{"compound": "AlSbP₂Br₂", "space_group": "P2/m, no. 10", "system": "under an applied pressure of 1 GPa", "method": "PBE+D3(BJ)", "near-Fermi-level density of states (DOS, window half-width ≈ 0.2 eV) [states/eV per atom]": 0.227}